## TlSbF6 in C2/m
HSE06 results
theoretical E_g^dir: 5.544 eV

## B2BaO6SrZn in Cm, no. 8
r2SCAN results
lowest zone-center optical phonon frequency (negative if imaginary): 93.28 cm^-1
ε_∞ (isotropic average): 3.298
direction-averaged n(0): 1.816

## AgCdZr2 in P4/mmm, no. 123
SOGGA results
C13: 96.80 GPa
C33: 162.3 GPa
C44: 77.27 GPa
Poisson's ratio (Hill): 0.345

## half-Heusler HfPtGe in F-43m
HSE06 results
theoretical bandgap energy: 1.53 eV

## Mg2SeTe in I-42d, no. 122, (001) in-plane biaxial strain of +2.4%
PBEsol results
E(ε) − E(0): 3.528 meV atom⁻¹
mean in-plane stress σ_∥ (positive = tensile): 0.773 GPa

## CuGa6La in P4/mmm, no. 123, in the unit cell of LaAgGa6
r2SCAN results
room-temperature resistivity: 22.2 μΩ-cm

## Al5CuRh4 in P-6m2, no. 187
r2SCAN results
atomic volume: 13.9 Å3/atom

## GaIn3S3Se3 in R3, no. 146, (0001) biaxial strain, ε_∥ = -3%, ε_⊥ = 0
HSE12 results
theoretical bandgap energy: 1.03 eV

## anti-ReO3 Cu3N
LDA results
lowest zone-center optical phonon frequency (negative if imaginary): 91.25 cm^-1

## CaMg5Se6 in C2/m, no. 12, (100) in-plane biaxial strain of -1%
r2SCAN+rVV10 results
theoretical E_g^dir: 3.273 eV

## CuNiRu in P4mm, no. 99
PBEsol results
density of electronic states g(E) within roughly 0.2 eV on either side of the Fermi level: 1.186 states/eV per atom
near-E_F spin polarization: -4.26 %
Hill shear modulus: 87.71 GPa
Young's modulus (Voigt–Reuss–Hill average): 234.2 GPa
C11: 340.9 GPa
C12: 200.7 GPa

## Li2MgI4 in Cmmm
HISS+SOC results
theoretical E_g^dir: 4.576 eV